Relaxed structures from a DFT study of these cases:
- a C dangling bond (backed by three Si) with As in place of the C near the interface of SiO2 on the polar faces of 4H-SiC
- a C dangling bond (backed by three Si) near the interface of SiO2 on the polar faces of 4H-SiC

They can include metastable forms and reference structures, such as a clean host or a free molecule. Learned potentials proposed many of the starting structures, and made any amorphous part.

A periodic cell (AsC90H7O63Si120, charge -2), relaxed in r2SCAN:
281
Lattice="11.0972 0 0 -0.4268 11.089 0 -0.8096 0.6209 25.9901" pbc="T T T"
As 0.185 8.263 0.125
C 4.074 4.65 0.483
C 4.951 1.658 0.63
C 3.244 7.632 0.608
C 7.962 1.075 0.738
C 1.906 2.386 0.746
C 1.005 5.26 0.735
C 6.192 6.876 0.685
C 8.235 9.072 0.691
C 2.354 10.616 0.746
C 10.844 0.179 0.753
C 10.008 3.091 0.77
C 7.029 3.905 0.776
C 9.152 6.043 0.813
C 5.3 9.841 0.784
Si 3.643 2.915 1.222
Si 2.783 5.865 1.167
Si 5.742 5.148 1.292
Si 7.868 7.344 1.349
Si 4.92 8.095 1.333
Si 2.02 8.866 1.318
Si 7.017 10.356 1.282
Si 1.466 0.682 1.379
Si 6.592 2.201 1.353
Si 0.617 3.557 1.385
Si 8.723 4.32 1.4
Si -0.243 6.478 1.444
Si 9.911 9.592 1.365
Si 4.052 11.084 1.359
Si 9.637 1.412 1.494
C 2.763 5.849 3.115
C 6.594 2.161 3.233
C 3.623 2.908 3.156
C 5.733 5.123 3.19
C 7.882 7.33 3.229
C 4.891 8.084 3.212
C 1.917 8.81 3.206
C 10.002 9.537 3.243
C 7.036 10.321 3.194
C 4.042 11.053 3.237
C 1.475 0.674 3.254
C 9.601 1.406 3.328
C 0.623 3.614 3.257
C 8.736 4.359 3.268
C -0.221 6.58 3.281
Si 5.312 3.394 3.833
Si 2.34 4.131 3.817
Si 4.454 6.351 3.812
Si 1.504 7.072 3.833
Si 6.596 8.58 3.835
Si 6.176 0.437 3.863
Si 3.187 1.185 3.854
Si 0.213 1.899 3.909
Si 8.294 2.635 3.898
Si 10.451 4.841 3.891
Si 7.439 5.601 3.854
Si 9.586 7.813 3.871
Si 3.62 9.316 3.857
Si 0.628 10.03 3.859
Si 8.723 10.769 3.892
C 5.309 3.37 5.741
C 2.343 4.112 5.73
C 7.44 5.588 5.744
C 4.451 6.332 5.723
C 1.492 7.063 5.732
C 6.591 8.554 5.736
C 6.167 0.408 5.756
C 3.183 1.16 5.758
C 0.199 1.885 5.79
C 8.294 2.622 5.775
C 10.44 4.837 5.769
C 9.584 7.798 5.759
C 3.607 9.291 5.752
C 0.621 10.016 5.76
C 8.724 10.746 5.775
Si 1.482 0.657 6.397
Si 9.577 1.388 6.387
Si 6.584 2.131 6.381
Si 3.611 2.882 6.383
Si 0.641 3.619 6.379
Si 8.724 4.353 6.372
Si 5.729 5.103 6.359
Si 2.758 5.835 6.373
Si -0.214 6.57 6.365
Si 7.865 7.32 6.361
Si 4.885 8.058 6.368
Si 1.908 8.787 6.379
Si 10.012 9.523 6.39
Si 7.014 10.271 6.394
Si 4.035 11.015 6.387
C 5.73 5.114 8.246
C -0.21 6.585 8.247
C 7.868 7.333 8.242
C 1.482 0.67 8.292
C 9.579 1.394 8.264
C 6.583 2.129 8.268
C 3.616 2.889 8.289
C 0.646 3.628 8.261
C 8.733 4.359 8.254
C 2.762 5.843 8.278
C 4.889 8.066 8.267
C 1.911 8.797 8.277
C 10.015 9.538 8.28
C 7.018 10.28 8.29
C 4.037 11.023 8.289
Si 6.996 3.862 8.843
Si 9.166 6.115 8.834
Si 7.877 0.92 8.918
Si 4.885 1.654 8.943
Si 1.913 2.402 8.923
Si 10.041 3.112 8.856
Si 4.038 4.614 8.919
Si 1.056 5.349 8.907
Si 6.167 6.835 8.89
Si 3.193 7.568 8.914
Si 0.202 8.306 8.9
Si 8.301 9.05 8.904
Si 5.312 9.787 8.92
Si 2.334 10.525 8.915
Si -0.66 11.268 8.909
C 10.054 3.108 10.721
C 6.994 3.861 10.7
C 9.167 6.127 10.688
C 7.885 0.934 10.836
C 1.916 2.419 10.834
C 4.044 4.621 10.828
C 1.057 5.353 10.824
C 6.174 6.839 10.793
C 3.198 7.578 10.827
C 0.201 8.307 10.794
C 8.303 9.057 10.801
C 5.316 9.793 10.831
C 2.333 10.534 10.81
C -0.661 11.281 10.803
C 4.887 1.657 10.871
Si 8.738 4.364 11.124
Si 1.477 0.684 11.414
Si 5.777 5.098 11.401
Si -0.255 6.571 11.405
Si 7.89 7.309 11.398
Si 1.902 8.807 11.422
Si 10.019 9.55 11.401
Si 7.028 10.287 11.445
Si 9.598 1.435 11.459
Si 6.607 2.177 11.459
Si 3.611 2.909 11.5
Si 0.606 3.627 11.463
Si 2.77 5.852 11.456
Si 4.908 8.066 11.467
Si 4.026 11.006 11.479
C 8.74 4.338 12.853
C 1.481 0.674 13.277
C 5.817 5.079 13.286
C -0.283 6.535 13.308
C 7.903 7.272 13.299
C 1.881 8.794 13.304
C 10.019 9.561 13.278
C 7.024 10.278 13.341
C 9.588 1.453 13.442
C 6.621 2.176 13.398
C 0.568 3.625 13.419
C 2.783 5.858 13.369
C 4.921 8.053 13.418
C 4.023 10.979 13.408
C 3.583 2.919 13.471
Si 7.636 5.442 13.826
Si 8.358 2.872 13.914
Si 10.202 4.796 13.874
Si 4.554 6.297 13.927
Si 1.42 7.07 13.904
Si 9.6 7.816 13.851
Si 0.62 10.042 13.892
Si 8.732 10.781 13.941
Si 6.173 0.426 13.967
Si 3.166 1.146 13.966
Si 0.228 1.874 13.99
Si 5.348 3.411 13.963
Si 2.249 4.191 14.044
Si 6.665 8.525 13.972
Si 3.56 9.215 14.034
C 8.724 4.404 15.177
H 1.262 7.14 15.353
O 9.542 7.945 15.491
O 0.674 10.206 15.545
O 6.052 0.417 15.589
O 2.962 1.025 15.604
O 5.498 3.616 15.607
O 4.773 6.16 15.568
O 6.988 8.564 15.614
O 8.738 10.518 15.58
O 0.428 1.656 15.664
O 2.013 4.465 15.672
O 3.333 8.941 15.662
Si 8.489 9.004 16.138
Si 1.533 0.544 16.221
H 8.707 4.448 16.263
Si 5.182 4.909 16.524
Si 6.213 0.737 17.143
H 10.384 1.724 17.062
Si 2.402 5.124 17.102
O 2.44 6.742 17.114
Si 3.083 8.236 17.111
O 7.434 1.778 17.322
O 3.884 4.57 17.435
O 4.873 1.443 17.741
O 6.273 5.275 17.66
O 8.753 8.945 17.711
O 4.545 8.163 17.792
O 1.222 11.498 17.827
O 10.01 1.521 17.933
O 6.074 10.4 17.877
O 2.098 9.097 18.071
O 1.492 4.57 18.324
Si 8.602 2.134 18.379
O 8.715 3.754 18.534
Si 5.575 9.058 18.641
O 8.939 6.462 18.706
Si 8.392 7.973 18.945
Si 1.474 10.318 18.933
Si 4.544 2.204 19.136
O 6.779 8.064 19.064
O 2.979 2.581 19.265
Si 5.872 5.028 19.251
O 5.476 3.472 19.412
Si 8.692 5.058 19.495
Si 1.87 3.685 19.643
O 0.058 9.999 19.636
H 4.826 5.925 19.729
O 8.165 1.413 19.763
O 4.835 9.542 19.98
O 7.214 5.216 20.141
O 0.51 2.984 20.178
O 2.491 10.666 20.167
O 4.961 1.152 20.281
O 9.063 8.556 20.281
O 9.786 4.849 20.657
Si 4.044 10.758 20.67
Si -0.992 9.667 20.821
O 2.436 4.621 20.866
Si 8.664 1.132 21.271
Si -0.524 3.579 21.296
O 9.254 10.956 21.302
O 9.518 2.443 21.71
O 1.028 6.65 21.717
O -0.191 9.012 22.065
O 7.334 0.9 22.181
Si 1.654 5.218 22.166
O 4.496 10.666 22.217
O 0.419 4.18 22.487
Si 0.237 7.62 22.756
Si 5.601 11.528 23.057
O 9.993 6.819 23.226
O 2.548 5.476 23.482
O 5.218 1.607 23.778
O 8.86 4.472 24.048
O 1.294 7.863 23.954
O 4.176 3.734 24.219
O 2.646 1.62 24.339
O 9.761 2.092 24.304
O 5.075 6.046 24.277
O 4.009 8.284 24.255
O 6.721 8.287 24.261
O 2.352 10.143 24.308
O 8.642 10.51 24.281
O 6.106 10.665 24.304
O 0.002 11.35 24.307
Si 9.587 5.887 24.482
Si 3.699 5.198 24.603
Si 4.098 2.236 24.744
Si 5.36 7.554 24.814
Si 2.496 8.595 24.75
Si 7.305 9.732 24.831
Si 10.054 0.603 24.882
Si 1.503 11.368 24.896
Si 8.785 3.164 25.041
O 7.434 2.179 25.315
O -0.092 5.694 25.29
O 8.456 6.665 25.351
H 1.005 3.025 25.642
H 6.265 4.513 25.672
H 4.465 10.475 25.682

A periodic cell (AsC90H7O63Si120, charge +1, net moment 1 μB), relaxed in r2SCAN:
281
Lattice="11.0972 0 0 -0.4268 11.089 0 -0.8096 0.6209 25.9901" pbc="T T T"
As 0.181 8.243 0.107
C 4.063 4.642 0.491
C 4.94 1.648 0.637
C 3.228 7.619 0.603
C 7.956 1.055 0.726
C 1.889 2.383 0.747
C 0.989 5.257 0.709
C 6.177 6.865 0.685
C 8.236 9.052 0.69
C 2.348 10.608 0.745
C 10.841 0.159 0.754
C 9.998 3.071 0.775
C 7.019 3.888 0.772
C 9.146 6.025 0.807
C 5.293 9.831 0.78
Si 3.628 2.909 1.221
Si 2.766 5.861 1.16
Si 6.585 2.185 1.347
Si 5.735 5.138 1.283
Si 7.85 7.333 1.349
Si 4.907 8.09 1.325
Si 2.014 8.865 1.322
Si 7.007 10.347 1.271
Si 1.461 0.673 1.376
Si 0.597 3.555 1.382
Si 8.706 4.303 1.403
Si -0.264 6.478 1.449
Si 9.9 9.582 1.376
Si 4.043 11.075 1.359
Si 9.618 1.396 1.494
C 2.751 5.848 3.113
C 6.593 2.155 3.233
C 3.619 2.904 3.153
C 5.727 5.117 3.186
C 7.877 7.325 3.227
C 4.884 8.076 3.208
C 1.909 8.811 3.206
C 9.999 9.527 3.244
C 7.031 10.321 3.188
C 4.036 11.045 3.238
C 1.468 0.676 3.252
C 9.598 1.397 3.327
C 0.616 3.611 3.256
C 8.728 4.356 3.268
C -0.226 6.571 3.283
Si 5.306 3.394 3.84
Si 2.341 4.13 3.815
Si 4.449 6.346 3.819
Si 1.501 7.077 3.835
Si 6.591 8.579 3.837
Si 6.167 0.438 3.867
Si 3.185 1.187 3.855
Si 0.208 1.898 3.922
Si 8.29 2.636 3.9
Si 10.438 4.838 3.898
Si 7.432 5.599 3.856
Si 9.576 7.81 3.882
Si 3.614 9.315 3.86
Si 0.622 10.034 3.866
Si 8.719 10.763 3.9
C 5.312 3.385 5.74
C 2.342 4.129 5.727
C 7.441 5.6 5.744
C 4.453 6.347 5.722
C 1.492 7.078 5.732
C 6.59 8.57 5.733
C 6.169 0.421 5.755
C 3.183 1.177 5.755
C 0.2 1.9 5.792
C 8.294 2.634 5.774
C 10.442 4.851 5.769
C 9.585 7.812 5.761
C 3.608 9.307 5.752
C 0.622 10.032 5.76
C 8.724 10.759 5.776
Si 1.482 0.671 6.403
Si 9.579 1.399 6.393
Si 6.583 2.141 6.384
Si 3.612 2.897 6.387
Si 0.641 3.631 6.384
Si 8.725 4.364 6.378
Si 5.728 5.115 6.363
Si 2.761 5.848 6.379
Si -0.215 6.583 6.37
Si 7.865 7.331 6.365
Si 4.884 8.069 6.372
Si 1.907 8.8 6.386
Si 10.013 9.535 6.398
Si 7.015 10.281 6.4
Si 4.036 11.03 6.393
C 5.725 5.116 8.244
C -0.212 6.586 8.245
C 7.862 7.337 8.238
C 1.478 0.673 8.29
C 9.576 1.395 8.261
C 6.58 2.131 8.264
C 3.612 2.89 8.284
C 0.644 3.632 8.26
C 8.73 4.362 8.251
C 2.758 5.846 8.276
C 4.886 8.068 8.264
C 1.906 8.8 8.275
C 10.012 9.539 8.28
C 7.014 10.284 8.288
C 4.034 11.024 8.286
Si 6.991 3.862 8.846
Si 9.163 6.118 8.834
Si 7.874 0.921 8.925
Si 4.881 1.655 8.946
Si 1.91 2.404 8.93
Si 10.039 3.11 8.859
Si 4.033 4.612 8.923
Si 1.053 5.35 8.916
Si 6.164 6.835 8.895
Si 3.189 7.569 8.92
Si 0.199 8.304 8.906
Si 8.298 9.049 8.91
Si 5.309 9.787 8.928
Si 2.331 10.525 8.92
Si -0.663 11.269 8.915
C 10.05 3.097 10.719
C 6.983 3.851 10.695
C 9.161 6.122 10.681
C 7.877 0.925 10.832
C 1.906 2.412 10.833
C 4.036 4.612 10.828
C 1.051 5.346 10.823
C 6.165 6.832 10.79
C 3.192 7.57 10.824
C 0.193 8.298 10.795
C 8.295 9.047 10.802
C 5.309 9.786 10.83
C 2.326 10.526 10.806
C -0.669 11.277 10.804
C 4.878 1.653 10.872
Si 8.728 4.359 11.116
Si 1.47 0.678 11.421
Si 5.768 5.096 11.403
Si -0.259 6.564 11.411
Si 7.88 7.302 11.402
Si 1.895 8.802 11.43
Si 10.012 9.546 11.41
Si 9.584 1.428 11.468
Si 6.603 2.167 11.465
Si 3.599 2.905 11.511
Si 0.602 3.625 11.469
Si 2.762 5.848 11.467
Si 4.9 8.063 11.476
Si 7.019 10.282 11.453
Si 4.019 11.001 11.49
C 8.74 4.337 12.839
C 1.476 0.678 13.274
C 5.815 5.08 13.281
C -0.286 6.534 13.31
C 7.9 7.27 13.296
C 1.877 8.797 13.302
C 10.015 9.559 13.277
C 7.021 10.278 13.339
C 9.583 1.452 13.443
C 6.618 2.175 13.395
C 0.564 3.626 13.417
C 2.782 5.86 13.37
C 4.919 8.054 13.415
C 4.018 10.979 13.407
C 3.582 2.921 13.47
Si 7.635 5.439 13.817
Si 8.353 2.879 13.901
Si 10.194 4.794 13.869
Si 4.553 6.299 13.94
Si 1.419 7.074 13.913
Si 9.595 7.816 13.866
Si 0.617 10.046 13.9
Si 6.167 0.425 13.978
Si 3.162 1.147 13.975
Si 0.225 1.875 14.007
Si 5.346 3.413 13.978
Si 6.661 8.527 13.981
Si 3.555 9.215 14.047
Si 8.728 10.776 13.95
Si 2.245 4.196 14.056
C 8.717 4.409 15.165
H 1.257 7.15 15.359
O 9.537 7.947 15.496
O 0.669 10.214 15.544
O 6.051 0.417 15.59
O 2.957 1.026 15.605
O 5.51 3.623 15.608
O 4.789 6.16 15.567
O 6.987 8.562 15.612
O 8.732 10.517 15.581
O 0.431 1.663 15.665
O 1.985 4.478 15.668
O 3.326 8.934 15.661
Si 1.53 0.546 16.236
Si 8.485 9.006 16.155
H 8.696 4.45 16.251
Si 5.18 4.91 16.539
H 10.4 1.753 17.107
Si 2.389 5.124 17.111
O 2.435 6.74 17.105
Si 3.078 8.235 17.123
Si 6.217 0.732 17.154
O 7.444 1.77 17.31
O 3.87 4.559 17.418
O 4.879 1.442 17.745
O 6.268 5.277 17.669
O 8.752 8.948 17.721
O 4.541 8.163 17.793
O 1.217 11.501 17.835
O 6.076 10.391 17.874
O 10.008 1.51 17.957
O 2.087 9.1 18.067
O 1.486 4.563 18.33
Si 8.597 2.135 18.384
O 8.713 3.756 18.52
Si 5.575 9.051 18.647
O 8.941 6.46 18.701
Si 1.468 10.316 18.941
Si 8.389 7.967 18.952
Si 4.547 2.201 19.143
O 6.777 8.055 19.064
O 2.98 2.574 19.267
Si 5.874 5.028 19.266
O 5.474 3.473 19.416
Si 8.693 5.057 19.489
Si 1.87 3.672 19.645
O 0.052 10 19.64
H 4.825 5.925 19.741
O 8.145 1.425 19.77
O 4.839 9.538 19.987
O 7.221 5.213 20.147
O 0.513 2.97 20.19
O 2.488 10.659 20.172
O 4.962 1.148 20.29
O 9.058 8.55 20.291
O 9.789 4.843 20.652
Si 4.041 10.752 20.665
Si 10.093 9.67 20.816
O 2.432 4.612 20.873
Si 8.658 1.136 21.267
Si -0.528 3.572 21.291
O 9.242 10.956 21.309
O 9.512 2.442 21.727
O 1.028 6.653 21.719
O -0.205 9.02 22.075
O 7.339 0.898 22.202
Si 1.641 5.213 22.157
O 4.484 10.661 22.224
O 0.402 4.186 22.495
Si 0.224 7.623 22.735
Si 5.598 11.516 23.044
O 9.982 6.817 23.225
O 2.529 5.476 23.49
O 5.226 1.588 23.805
O 1.259 7.859 23.969
O 8.828 4.464 24.065
O 4.166 3.723 24.238
O 9.768 2.084 24.317
O 5.074 6.024 24.294
O 3.999 8.259 24.254
O 6.724 8.26 24.276
O 2.359 10.131 24.324
O 8.646 10.485 24.296
O 6.098 10.648 24.307
O -0.002 11.323 24.315
O 2.637 1.615 24.352
Si 9.575 5.875 24.459
Si 3.686 5.19 24.585
Si 4.095 2.221 24.734
Si 2.485 8.575 24.727
Si 5.353 7.537 24.801
Si 7.297 9.716 24.814
Si 1.501 11.357 24.883
Si 9.623 11.677 24.867
Si 8.778 3.147 25.032
O 7.435 2.15 25.323
O -0.107 5.677 25.293
O 8.465 6.66 25.363
H 0.989 3.019 25.642
H 6.251 4.496 25.668
H 4.46 10.464 25.677

A periodic cell (AsC90H7O63Si120, charge +3, net moment 1 μB), relaxed in r2SCAN:
281
Lattice="11.0972 0 0 -0.4268 11.089 0 -0.8096 0.6209 25.9901" pbc="T T T"
As 0.193 8.229 0.086
C 4.061 4.641 0.484
C 4.936 1.648 0.631
C 3.222 7.623 0.59
C 10.848 0.142 0.743
C 7.958 1.051 0.711
C 1.886 2.393 0.739
C 0.985 5.26 0.67
C 6.172 6.862 0.677
C 8.249 9.04 0.682
C 2.35 10.613 0.735
C 9.995 3.06 0.765
C 7.013 3.881 0.763
C 9.146 6.011 0.786
C 5.296 9.828 0.769
Si 2.767 5.868 1.149
Si 3.627 2.912 1.216
Si 6.576 2.182 1.341
Si 5.729 5.136 1.277
Si 7.839 7.332 1.346
Si 4.904 8.093 1.318
Si 2.018 8.879 1.321
Si 7.007 10.348 1.262
Si 1.461 0.678 1.37
Si 0.582 3.554 1.38
Si 8.696 4.291 1.396
Si 9.894 9.582 1.388
Si 4.045 11.079 1.353
Si 9.614 1.389 1.492
Si -0.285 6.487 1.456
C 3.616 2.904 3.149
C 2.746 5.848 3.103
C 1.467 0.677 3.247
C 6.592 2.152 3.227
C 0.612 3.613 3.25
C 5.725 5.115 3.181
C 7.876 7.32 3.221
C 4.881 8.075 3.202
C 1.906 8.813 3.201
C 9.999 9.525 3.246
C 7.032 10.318 3.18
C 4.036 11.043 3.232
C 9.598 1.394 3.323
C 8.726 4.354 3.261
C -0.229 6.57 3.281
Si 5.303 3.392 3.835
Si 2.338 4.131 3.809
Si 4.446 6.345 3.812
Si 1.5 7.079 3.83
Si 6.587 8.577 3.832
Si 6.165 0.436 3.862
Si 3.184 1.187 3.85
Si 0.206 1.898 3.918
Si 8.287 2.634 3.895
Si 10.432 4.835 3.896
Si 7.427 5.596 3.851
Si 9.571 7.81 3.884
Si 3.613 9.316 3.857
Si 0.622 10.037 3.865
Si 8.715 10.763 3.9
C 5.31 3.382 5.736
C 2.339 4.128 5.724
C 7.438 5.598 5.74
C 4.45 6.345 5.716
C 1.49 7.077 5.728
C 6.589 8.568 5.728
C 3.606 9.306 5.749
C 6.168 0.418 5.751
C 3.182 1.175 5.752
C 0.198 1.9 5.79
C 8.293 2.632 5.77
C 10.439 4.851 5.767
C 9.583 7.81 5.76
C 0.621 10.031 5.759
C 8.722 10.758 5.776
Si 1.482 0.669 6.4
Si 9.578 1.399 6.39
Si 6.581 2.138 6.38
Si 3.61 2.894 6.383
Si 0.638 3.63 6.382
Si 8.723 4.363 6.374
Si 5.726 5.112 6.357
Si 2.76 5.846 6.374
Si -0.216 6.581 6.367
Si 7.863 7.329 6.361
Si 4.882 8.067 6.366
Si 1.907 8.799 6.382
Si 10.012 9.534 6.396
Si 7.013 10.279 6.397
Si 4.035 11.027 6.388
C 5.723 5.114 8.241
C -0.214 6.585 8.243
C 7.86 7.335 8.235
C 1.477 0.672 8.289
C 9.574 1.394 8.263
C 6.577 2.128 8.262
C 3.61 2.888 8.283
C 0.641 3.631 8.263
C 8.727 4.36 8.251
C 2.756 5.845 8.274
C 4.884 8.066 8.261
C 1.905 8.799 8.273
C 10.01 9.539 8.279
C 7.012 10.282 8.286
C 4.032 11.022 8.284
Si 6.988 3.858 8.842
Si 9.163 6.117 8.83
Si 7.872 0.917 8.925
Si 4.88 1.651 8.946
Si 1.91 2.4 8.931
Si 10.036 3.109 8.861
Si 4.031 4.609 8.921
Si 1.054 5.348 8.917
Si 6.163 6.832 8.891
Si 3.189 7.566 8.919
Si 0.2 8.302 8.905
Si 8.297 9.046 8.908
Si 5.308 9.783 8.926
Si 2.332 10.521 8.919
Si -0.662 11.266 8.916
C 10.05 3.093 10.729
C 6.978 3.849 10.692
C 9.159 6.123 10.678
C 7.875 0.923 10.833
C 1.904 2.411 10.835
C 4.034 4.611 10.827
C 1.05 5.345 10.825
C 6.162 6.831 10.786
C 3.19 7.569 10.824
C 0.19 8.296 10.794
C 8.293 9.046 10.8
C 5.306 9.784 10.828
C 2.324 10.524 10.805
C -0.672 11.277 10.805
C 4.875 1.651 10.872
Si 8.712 4.37 11.115
Si 1.466 0.68 11.427
Si 5.76 5.1 11.405
Si -0.265 6.566 11.417
Si 7.872 7.306 11.404
Si 1.889 8.803 11.437
Si 10.006 9.547 11.416
Si 9.578 1.427 11.482
Si 6.598 2.167 11.472
Si 3.595 2.907 11.521
Si 0.599 3.628 11.481
Si 2.758 5.849 11.475
Si 4.894 8.065 11.482
Si 7.013 10.283 11.459
Si 4.014 11.001 11.497
C 8.756 4.315 12.84
C 1.479 0.673 13.276
C 5.823 5.071 13.278
C -0.284 6.528 13.313
C 7.906 7.259 13.293
C 1.878 8.791 13.304
C 10.017 9.552 13.279
C 7.022 10.271 13.34
C 9.586 1.442 13.448
C 6.621 2.169 13.398
C 0.569 3.621 13.42
C 2.787 5.855 13.373
C 4.923 8.048 13.415
C 4.019 10.972 13.409
C 3.585 2.917 13.474
Si 7.632 5.437 13.827
Si 8.35 2.874 13.917
Si 10.195 4.793 13.883
Si 1.417 7.073 13.928
Si 9.594 7.814 13.879
Si 0.615 10.046 13.914
Si 6.163 0.421 13.994
Si 3.162 1.145 13.99
Si 0.226 1.872 14.026
Si 5.346 3.411 13.995
Si 4.553 6.297 13.953
Si 6.659 8.524 13.994
Si 8.725 10.771 13.966
Si 2.243 4.197 14.076
Si 3.551 9.212 14.064
C 8.708 4.413 15.165
H 1.252 7.147 15.372
O 9.535 7.942 15.502
O 6.047 0.411 15.597
O 2.958 1.02 15.612
O 5.521 3.626 15.613
O 4.802 6.155 15.569
O 6.99 8.552 15.614
O 0.667 10.215 15.55
O 8.732 10.508 15.588
O 0.439 1.664 15.671
O 1.972 4.482 15.675
O 3.321 8.923 15.664
Si 8.484 8.999 16.174
Si 1.532 0.543 16.256
H 8.681 4.459 16.252
Si 5.182 4.907 16.557
Si 2.383 5.121 17.128
O 2.433 6.736 17.102
Si 3.078 8.229 17.14
Si 6.225 0.723 17.169
H 10.426 1.788 17.152
O 7.456 1.759 17.299
O 3.865 4.55 17.413
O 6.268 5.277 17.681
O 8.752 8.943 17.734
O 4.889 1.432 17.757
O 4.547 8.155 17.789
O 1.219 11.5 17.847
O 6.088 10.376 17.871
O 10.012 1.505 17.977
O 2.088 9.102 18.071
O 1.482 4.556 18.34
Si 8.597 2.134 18.388
O 8.711 3.756 18.507
O 8.944 6.457 18.7
Si 5.578 9.043 18.653
Si 8.387 7.958 18.967
Si 1.465 10.311 18.955
O 6.776 8.044 19.07
Si 4.551 2.195 19.155
O 2.984 2.568 19.264
Si 5.879 5.023 19.284
O 5.479 3.467 19.419
Si 8.698 5.052 19.486
O 0.043 9.994 19.637
Si 1.872 3.659 19.654
O 8.132 1.428 19.77
H 4.827 5.917 19.755
O 4.832 9.536 19.983
O 0.52 2.953 20.201
O 7.23 5.206 20.155
O 2.48 10.652 20.187
O 4.957 1.143 20.305
O 9.053 8.544 20.304
O 9.799 4.837 20.643
Si 4.036 10.745 20.67
Si 10.086 9.672 20.815
O 2.434 4.601 20.88
Si 8.653 1.137 21.265
Si -0.528 3.565 21.289
O 9.238 10.959 21.31
O 9.505 2.443 21.73
O 1.036 6.654 21.714
O -0.204 9.028 22.076
O 7.34 0.896 22.21
Si 1.637 5.208 22.153
O 4.486 10.644 22.229
O 0.393 4.19 22.5
Si 0.227 7.627 22.717
Si 5.598 11.505 23.038
O 9.982 6.819 23.212
O 2.519 5.473 23.496
O 5.224 1.566 23.817
O 1.249 7.864 23.969
O 8.816 4.46 24.063
O 4.178 3.722 24.235
O 4.001 8.258 24.245
O 2.626 1.628 24.348
O 9.762 2.074 24.313
O 5.077 6.018 24.29
O 6.735 8.243 24.276
O 2.371 10.137 24.318
O 8.662 10.459 24.293
O 6.106 10.638 24.306
O 0.001 11.309 24.308
Si 9.571 5.869 24.428
Si 3.686 5.186 24.569
Si 4.093 2.22 24.722
Si 2.487 8.578 24.705
Si 5.352 7.532 24.785
Si 7.302 9.703 24.797
Si 9.626 11.666 24.847
Si 1.505 11.361 24.865
Si 8.771 3.138 25.018
O 7.428 2.144 25.319
O -0.112 5.677 25.284
O 8.489 6.67 25.36
H 0.987 3.03 25.634
H 6.243 4.489 25.658
H 4.464 10.462 25.666
